r2SCAN predicts that Pd3Pt4Ti in I4/mmm has a formation energy of -0.49 eV/atom. B3LYP gives CaGe3Se4 in R3m a formation energy of -0.72 eV/atom. r2SCAN gives V2Os7C in P-3m1 a formation energy of -0.18 eV/atom. r2SCAN predicts that NNb13Zr in P4/nmm has a formation energy of -0.25 eV/atom.